With optB88-vdW, we obtain for half-Heusler TiCoSb (F-43m) (-3% uniaxial strain along [110]) a total energy per atom referenced to zero strain of 8.829 meV atom⁻¹ and an applied uniaxial stress (σ > 0 for tension) of -5.487 GPa.
With LDA, we obtain for Ga5AlN2P4 (P3m1) (remark: doubtful: it includes the strain energy of another functional's geometry) a formation enthalpy of -0.3 eV per atom.
Calculations on AgScGeS4 (I-4) with r²SCAN yield a formation enthalpy of -0.9 eV per atom.
With EAM (force field), we obtain for Zr2PdAu3Al2 (P3m1) a mean atomic volume of 20 Å^3/atom.
With vdW-DF3-opt1, we obtain for YRu2Ga2B (P4/mmm) a calculated band gap of 0.0 eV.
With AK13, we obtain for 1T-hafnium disulfide (sheared by +1.5% between the [1-100] and [11-20] axes) a calculated lowest direct band-gap energy E_dir of 2.537 eV.
Experimentally, unstrained NiSi (Pnma) has a resistivity of 20.2 μΩ cm (293 K). Calculations on MnP-type NiSi (Pnma) (+1.5% uniaxial strain along [010]) with GGA-PBEsol yield an electrical resistivity at 300 K of 8 μΩ-cm.
Experimentally, unstrained WSnO4 (β, P213) has an optical gap of 2.91 eV (powder, microcubes). Calculations on WSnO4 (Pnna) (+2.25% biaxial strain in the (100) plane, other dimensions held) with HSE (remark: doubtful: two programs disagree under PBEsol) yield a calculated lowest direct band-gap energy E_dir of 2.671 eV.